DFT results

At the PBEsol level, a v_Sn⁰ center (site 1 of 2) in CuInP₄Sn₂ (space group I4̄, no. 82) (32-atom supercell, elemental reference states) shows a defect formation energy of 3.57 eV. At the AM05 level, the (110) facet of Ge₂HfSi₂Ti (space group F222, no. 22) (slab thickness = 8.7 Å) (remark: doubtful: it includes the strain energy of another functional's geometry) shows a specific surface energy of 2.09 J/m2.